Simulation summary

Ru, palladium–vacancy pair moving on the ruthenium sublattice, path: the lowest for long-range travel by GGA-PBEsol (remark: a rival form or path lies close; this method missed its lab check) → migration barrier at a hydrostatic volumetric strain of -1.5% 2.583 eV, migration barrier at a hydrostatic volumetric strain of +1.5% 2.423 eV, hopping barrier for (001) biaxial strain of -2% 2.615 eV, hopping barrier for (001) biaxial strain of +2% 2.303 eV, E_m under [100] uniaxial stress at -1% strain (most favourable orientation) 2.477 eV, E_m under [100] uniaxial stress at +1% strain (most favourable orientation) 2.445 eV